Simulation summary

Calculations on monoclinic C5H8NO3PS in P2_1/c (at 3 GPa) with r2SCAN+D3(BJ) (remark: without LO-TO splitting) yield a highest zone-center phonon frequency of 3239 cm-1.

With r2SCAN+D3(BJ), we obtain for rhombohedral CH6F6N3As in R-3m (at 4.5 GPa) (remark: without LO-TO splitting) a highest zone-center phonon frequency of 3725 cm-1.

With SevenNet-0 (machine-learned potential), we obtain for tetragonal NaMnAsO4 in I-4 (remark: without LO-TO splitting) a highest zone-center phonon frequency of 773 cm-1.

With PET-OMat-S+D3(BJ) (machine-learned potential), we obtain for monoclinic ordered Ba2AuAs0.5P0.5 in P2/m (remark: without LO-TO splitting) a highest zone-center phonon frequency of 203 cm-1.

Calculations on tetragonal CuInGa4Se8 in P-42m with PBEsol (remark: without LO-TO splitting) yield a highest zone-center phonon frequency of 285 cm-1.

Calculations on monoclinic C8H8BrNO2 in P2_1 (at 1 GPa) with MACE-MPA-0+D3(BJ) (machine-learned potential) (remark: doubtful: it relaxed to a cell whose proportions differ from the given one's by over 8%; without LO-TO splitting) yield a highest zone-center phonon frequency of 3493 cm-1.

With PBEsol, we obtain for rhombohedral AgCu2Sn4 in R-3m (remark: without LO-TO splitting) a highest zone-center phonon frequency of 179 cm-1.

With MACE-MPA-0 (machine-learned potential), we obtain for monoclinic HfV2NiSi4 in Pm (remark: without LO-TO splitting) a highest zone-center phonon frequency of 397 cm-1.